DFT results

[RPBE on rescaled r²SCAN geometries] IrSi [Pnma], Br trapped at a vacancy of Ir, Br next to 6 Si and 1 Ir (remark: not checked against measurements; the lowest interstitial has a host atom off its site, which may take a high barrier to reach; the small cell strains the interstitial, raising its energy): vacancy trapping energy of interstitial bromine neglecting zero-point energy (positive when trapping is favorable) = 3.18 eV, vacancy trap binding energy for the bromine interstitial (attraction positive, r2SCAN ZPVE included) = 3.18 eV
[RPBE on rescaled r²SCAN geometries] titanium disilicide (TiSi2) [Cmcm], V_Si–Br complex, most favorable of the nonequivalent Si sites, Br surrounded by 4 Ti and 8 Si atoms (remark: not checked against measurements; the lowest interstitial has a host atom off its site, which may take a high barrier to reach; includes the vacancy's move to another kind of site): vacancy trapping energy of interstitial bromine neglecting zero-point energy (positive when trapping is favorable) = 4.70 eV, vacancy trap binding energy for the bromine interstitial (attraction positive, r2SCAN ZPVE included) = 4.69 eV
[r²SCAN+rVV10 on rescaled r²SCAN geometries] IrAl [Pm-3m], V_Al–Br complex, bromine with 8 Ir and 6 Al in its coordination shell (remark: not checked against measurements; the real crystal is probably full of vacancies, unlike this ideal one; the small cell strains the interstitial, raising its energy): vacancy trapping energy of interstitial bromine neglecting zero-point energy (positive when trapping is favorable) = 5.56 eV, vacancy trap binding energy for the bromine interstitial (attraction positive, r2SCAN ZPVE included) = 5.59 eV
[PBEsol on rescaled r²SCAN geometries] trimolybdenum silicide (Mo3Si) [Pm-3n], V_Si–Br complex, Br coordinated by 12 Mo (remark: not checked against measurements; the small cell strains the interstitial, raising its energy): vacancy trapping energy of interstitial bromine neglecting zero-point energy (positive when trapping is favorable) = 8.29 eV, vacancy trap binding energy for the bromine interstitial (attraction positive, r2SCAN ZPVE included) = 8.32 eV